Crystal, Case, Functional, Remark, Lowest-energy charge state with the Fermi level at the Al0.25Ga0.75N valence band edge [e], q (EF at Al0.25Ga0.75N CBM) [e]
"•N≡Si2Al dangling bond with an added F, near the interface of Si3N4 on polar-face Al0.25Ga0.75N", "a-Si3N4, 1.1 Å from interface 1 on metal-polar Al0.25Ga0.75N(0001)", HSE06, one site in one model; shallow levels aren't counted; a lower structure may be missing; the passivant doesn't stay bonded at the defect; the defect moves or rebonds away from this site; a nearby site is lower; a lower state of another sort isn't counted, 0.00, -2
near-interface N vacancy complexed with 2 F atoms for SiO2 on the polar faces of Al0.25Ga0.75N, "within Al0.25Ga0.75N at 1.3 Å from interface 1, formed by SiO2 and the metal-polar (0001) surface of Al0.25Ga0.75N", HISS, one site in one model; shallow levels aren't counted; includes a wider rearrangement of the stack; the defect moves or rebonds away from this site; its depth differs with its charge, 1, -2